Simulation summary

Compound  Space group  Case  Method  Remark  Result
NbTi3Sb2P2  P3m1, trigonal  +3% uniaxial strain along [0001], other dimensions held  HSE06  -  calculated E_gap 0.0 eV
Pt3S2Se4  P3m1, trigonal  -  r2SCAN+rVV10  -  G_Hill 31.63 GPa; Young's modulus (Voigt–Reuss–Hill average) 77.30 GPa; elastic constant C11 187.9 GPa; elastic constant C12 58.52 GPa; elastic constant C13 28.46 GPa; elastic constant C33 23.05 GPa
Mg2Pd2Al  Immm  -  PBEsol  -  cell volume per atom 17 Å^3/atom
Mg2HgZn2Se5  R3m, rhombohedral  +3% uniaxial strain along [11-20]  HSE06  -  lattice parameter a 4.154 Å; unit-cell parameter c 50.95 Å; volumetric mass density 4.966 g/cm3; average nearest-neighbor distance 2.530 Å; shortest Se–neighbor distance in the first coordination shell 2.469 Å; longest Se bond length in the first coordination shell 2.649 Å
Cu2HgBrCl2I  P1, triclinic  -  PET-OMAD-S (machine-learned potential)  -  E_f -0.5 eV per atom
CoInSi  P2_1/m, monoclinic  +3% biaxial strain in the (010) plane, other dimensions held  r2SCAN  without LO-TO splitting  maximum zone-center phonon frequency (no LO-TO splitting) 371 cm-1
Ir2Au  I4/mmm, tetragonal  -  r2SCAN  -  cell volume per atom 15 Å^3/atom
Ca2Rh2Ag  Immm, orthorhombic  -  PET-OMAD-S (machine-learned potential)  without LO-TO splitting  maximum zone-center phonon frequency (no LO-TO splitting) 235 cm-1
TiCo5  Cmmm  -  PBEsol+SOC  -  density of electronic states g(E) within roughly 0.2 eV on either side of the Fermi level 1.003 states/eV per atom; largest atomic spin magnetic moment 1.374 μ_B; maximum magnitude of the site-projected orbital moment 0.064 μ_B
PbHg2ZnS4  I-42m, tetragonal  -  HSE06  without LO-TO splitting  maximum zone-center phonon frequency (no LO-TO splitting) 296 cm-1
Pb2HgSn3Se6  C2/m, monoclinic  -1% uniaxial strain along [010]  ωB97X  -  calculated E_gap 4.3 eV
WVGeSi3  Amm2, orthorhombic  -  WC  -  density of electronic states g(E) within roughly 0.2 eV on either side of the Fermi level 0.339 states/eV per atom